* triclinic C15H18O2 (P-1): r2SCAN+rVV10 hole mass (at 8° from a) 2.1 m_e, hole mass (at 9° from [111]) 8.7 m_e